{"compound": "TaCo7", "space_group": "Fm-3m", "system": "Mo substituting for Ta, 1 in 4", "method": "r2SCAN+rVV10", "remark": "doubtful", "density of states within about 0.4 eV of the Fermi level [states/eV per atom]": 0.818, "spin polarisation near the Fermi level [%]": -61.90, "net spin moment of the cell [μB]": 37.63, "largest spin moment on one atom [μB]": 2.098}
{"compound": "Hf2Ga2Al", "space_group": "P4/mbm", "system": "Ti substitutional on Hf (Ti_Hf), site fraction 1/16", "method": "r2SCAN+SOC", "density of states within about 0.4 eV of the Fermi level [states/eV per atom]": 0.432}
{"compound": "Hf4Ir3Cu", "space_group": "Pmm2", "system": "neutral Hf vacancy (next to 2 Hf and 7 Ir), 32-atom cell", "method": "TM", "density of states within about 0.4 eV of the Fermi level [states/eV per atom]": 0.617}
{"compound": "Fe4RhPt", "space_group": "F-43m", "system": "neutral Rh vacancy, 24-atom cell", "method": "revTPSS", "density of states within about 0.4 eV of the Fermi level [states/eV per atom]": 0.919, "spin polarisation near the Fermi level [%]": 1.48, "net spin moment of the cell [μB]": 44.74, "largest spin moment on one atom [μB]": 2.540}
{"compound": "IrPt2Al3", "space_group": "I4/mmm", "system": "neutral Ir-on-Pt antisite (next to 8 Al and 4 Ir), 24-atom cell", "method": "HSE06 hybrid DFT", "density of states within about 0.4 eV of the Fermi level [states/eV per atom]": 0.172}
{"compound": "Ta4Mo2RuCo", "space_group": "R-3m", "system": "V substituting for Mo, 1 in 8", "method": "r2SCAN meta-GGA", "remark": "doubtful", "density of states within about 0.4 eV of the Fermi level [states/eV per atom]": 0.468, "spin polarisation near the Fermi level [%]": 25.50, "net spin moment of the cell [μB]": 4.243, "largest spin moment on one atom [μB]": 1.520}
{"compound": "Ti2MoC2Si", "space_group": "P-6m2", "method": "HSE06 hybrid DFT", "density of states within about 0.4 eV of the Fermi level [states/eV per atom]": 0.326}
{"compound": "W2TiMoTe8", "space_group": "P3m1", "method": "HSE06 hybrid DFT", "remark": "doubtful: the average over energy may be far from the value at the Fermi level itself, and can even change the other way", "density of states within about 0.4 eV of the Fermi level [states/eV per atom]": 0.118}